Simulation summary

crystal	system	functional	remark	result
clean bixbyite In2O3(111) surface	Cl atom (bonded to 3 In of the surface) of the adsorbed product of the step MoO2Cl2 → MoO2Cl* + Cl*, coverage 0.56 per nm²	r2SCAN on r2SCAN+rVV10 geometries	the product may have lower forms	Bader effective charge of chlorine in the ground state -0.62 e; Bader charge of Cl with the core hole (hole charge included) 0.03 e; adsorbate's uptake of Bader electrons in response to core ionisation (overstates the charge transfer) 0.30
bare Ru(0001)	Cl atom (bonded to 3 Ru of the surface; one of 2 alike) of the adsorbed product of the step TiCl3* → TiCl2* + Cl* (earlier: TiCl4 dissociates at its bond to Cl), coverage 0.99 per nm²	r2SCAN on r2SCAN+rVV10 geometries	the product may have lower forms	Bader effective charge of chlorine in the ground state -0.47 e; Bader charge of Cl with the core hole (hole charge included) -0.03 e; adsorbate's uptake of Bader electrons in response to core ionisation (overstates the charge transfer) 0.62
clean α-Al2O3(0001)	Cl atom (bonded to Ti) of intact adsorbed TiCl4, coverage 0.73 per nm²	r2SCAN on r2SCAN+rVV10 geometries	partly dissociated, with a bond stretched by over 18%	Bader effective charge of chlorine in the ground state -0.51 e; Bader charge of Cl with the core hole (hole charge included) 0.06 e; adsorbate's uptake of Bader electrons in response to core ionisation (overstates the charge transfer) 0.29
clean bixbyite Y2O3(111) surface	Cl atom (in ClMoO2; bonded to Mo, and to Y of the surface) of reacted MoO2Cl2 (split into ClMoO2 (on O and Y) and Cl (on Y)), coverage 0.52 per nm²	r2SCAN on r2SCAN+rVV10 geometries	other products may be lower	Bader effective charge of chlorine in the ground state -0.65 e; Bader charge of Cl with the core hole (hole charge included) 0.04 e; adsorbate's uptake of Bader electrons in response to core ionisation (overstates the charge transfer) 0.27
clean CoSi2(111) with the surface stacking sequence Si/Co/Si	Cl atom (in Cl2Si; bonded to Si; one of 2 alike) of reacted SiCl4 (split into Cl2Si (on Co) and 2 × Cl (on Co and Si)), coverage 0.91 per nm²	r2SCAN on r2SCAN+rVV10 geometries	other products may be lower	Bader effective charge of chlorine in the ground state -0.73 e; Bader charge of Cl with the core hole (hole charge included) -0.05 e; adsorbate's uptake of Bader electrons in response to core ionisation (overstates the charge transfer) 0.72; initial-state ΔBE(Cl 2p3/2) range across like atoms (max − min) 0.12 eV
pristine RuAl (110) facet	Cl atom (in Cl2Sn; bonded to Sn) of reacted SnCl4 (split into Cl2Sn (on Ru) and 2 × Cl (on Al and Ru)), coverage 1.00 per nm²	r2SCAN on r2SCAN+rVV10 geometries	other products may be lower; a charge-transfer final state, so the main line may lie higher	Bader charge of Cl with the core hole (hole charge included) 0.03 e; adsorbate's uptake of Bader electrons in response to core ionisation (overstates the charge transfer) 0.76
bare (111)-oriented palladium surface	Cl atom (bonded to 3 Pd of the surface) of the adsorbed product of the step MoO2Cl2 → MoO2Cl* + Cl*, coverage 0.95 per nm²	r2SCAN on r2SCAN+rVV10 geometries	the product may have lower forms	Bader effective charge of chlorine in the ground state -0.38 e; Bader charge of Cl with the core hole (hole charge included) 0.01 e; adsorbate's uptake of Bader electrons in response to core ionisation (overstates the charge transfer) 0.65
half-monolayer (2×1) phase of O in triply coordinated sites on Mo(110)	Cl atom (in Cl4Ta; bonded to Ta, and to 2 Mo of the surface) of reacted TaCl5 (split into Cl4Ta (on Mo and O) and Cl (on Mo)), coverage 0.89 per nm²	r2SCAN on r2SCAN+rVV10 geometries	other products may be lower	Bader effective charge of chlorine in the ground state -0.58 e; Bader charge of Cl with the core hole (hole charge included) -0.04 e; adsorbate's uptake of Bader electrons in response to core ionisation (overstates the charge transfer) 0.61
Ir(111) with one fcc-bound O atom per four top-layer Ir atoms (2×2 periodicity)	Cl atom (in Cl2P; bonded to P) of reacted PCl3 (split into Cl2P (on Ir and O) and Cl (on Ir)), coverage 0.98 per nm²	r2SCAN on r2SCAN+rVV10 geometries	other products may be lower	Bader effective charge of chlorine in the ground state -0.54 e; Bader charge of Cl with the core hole (hole charge included) 0.04 e; adsorbate's uptake of Bader electrons in response to core ionisation (overstates the charge transfer) 0.74
metal-insulator-metal stack (monoclinic HfO2(010), W(110) electrodes, O excess of 5.6 atoms/nm²)	added Cl atom (bonded to 2 W at 2.57 to 2.58 Å and 2 Hf at 2.74 to 2.96 Å; 2.1 Å into the monoclinic HfO2(010) from the electrode's outer plane) at Cl on O's site (2.1 Å into the monoclinic HfO2(010) from the electrode's outer plane) in a stack	DFT (r2SCAN)	one small model of the interface; includes a wider rearrangement of the stack; atoms move off their sites	Bader atomic charge Q_B(Cl) in the electronic ground state -0.75 e; screening charge (electrons gained) on the core-hole atom in bands within roughly 1 eV of E_F 0.01
α-cristobalite SiO2(101) with 4.9 Si-CH3 per nm²	Cl atom (bonded to Si of the surface) of reacted Cl2 (split into CH3Cl (with CH3 from the slab, with no bond to the surface) and Cl (on Si)), coverage 0.61 per nm²	r2SCAN on r2SCAN+rVV10 geometries	other products may be lower	Bader effective charge of chlorine in the ground state -0.77 e; Bader charge of Cl with the core hole (hole charge included) 0.03 e; adsorbate's uptake of Bader electrons in response to core ionisation (overstates the charge transfer) 0.15
bare, unpassivated amorphous InGaZnO4	Cl atom (in ClMoO2; bonded to Mo) of reacted MoO2Cl2 (split into ClMoO2 (on Ga and O) and Cl (on Zn)), coverage 0.86 per nm²	r2SCAN on r2SCAN+rVV10 geometries	one small patch, and a learned potential made the glass; other products may be lower	Bader effective charge of chlorine in the ground state -0.43 e; Bader charge of Cl with the core hole (hole charge included) 0.14 e; adsorbate's uptake of Bader electrons in response to core ionisation (overstates the charge transfer) 0.25